Computed values

With r2SCAN, we obtain for an O-vacancy defect near the HfO<sub>2</sub>(100) (orthorhombic)/SiO<sub>2</sub> (amorphous) interface (1.9 Å into the amorphous SiO2 from interface 1, total charge 0, reaction: Si-Si + H2 → Si-H + H-Si) (remark: one path at one site in one model; may include a change elsewhere in the stack; the products have a lower arrangement; not checked against measurements) a final-state energy on the reaction path, measured from the unreacted neutral site and isolated H<sub>2</sub> of 0.56 eV.